DFT results

formula	system	method	result
[Ti(NH3)(H2O)5]³⁺(aq)	octahedral, spin multiplicity 2	ωB97M-V/SMD//B3LYP-D4 with 12 explicit outer waters	total IAO charge on the outer water molecules 0.78 e
subsurface H migration toward the (111) surface of Pd	from the preferred subsurface site in the top 2.15 Å to the preferred adsorption site, at 1.7 H atoms per nm²	RPBE on rescaled rev-vdW-DF2 geometries	overall electronic energy barrier (w/o ZPVE) 0.00 eV